DFT results

Crystal	Symmetry	System	Method	Remark	ΔE_sub [eV]
Ti3AlC	R-3m	Tl substituting for Al, 1 in 7	DFT-HSE06	-	0.7
ordered Ta0.75Nb0.25Co2	P-4m2	Mo on the Ta site (Mo_Ta) (next to 12 Co and 4 Ta), 1 in 6	DFT-r2SCAN	-	0.4
ZrPtGe	P63mc	Al substituting for Ge, 1 in 12	r2SCAN+SOC	doubtful: it includes the strain energy of another functional's geometry	-0.5
In1 Ni3	P63/mmc	Mo on the Ni site (Mo_Ni), 1 in 18	MACE-MPA-0 (machine-learned potential)	-	0.7
Cu1 S3 Sc1 Sn1	P21/m	Cd on the Cu site (Cd_Cu), 1 in 6	DFT-r2SCAN	-	1.3
Cd8S3Se5	P3m1	Sb substituting for Se (site 2 of 5), 1 in 15	vdW-DF-cx	doubtful: it includes the strain energy of another functional's geometry	2.2
N5 Ti2 V2 Zr1	R-3m	S on the N site (S_N) (next to 6 V), 1 in 20	DFT-PBEsol	-	0.9
Co2 Pt1 Y5	Fmmm	Ni on the Co site (Ni_Co), 1 in 8	optB88-vdW	doubtful: it includes the strain energy of another functional's geometry	-0.3